Crystal; Case; Functional; Mean adatom–host bond distance for magnesium [angstrom]; Average Mg–host bond length for Mg in the top layer [angstrom]
clean GaN(10-10) surface; reaction Mg (adatom) + Ga (top layer) → Mg (top layer) + Ga (adatom) (incorporation of an adatom), 1.32 nm² supercell; r2SCAN+rVV10; 2.69; 2.00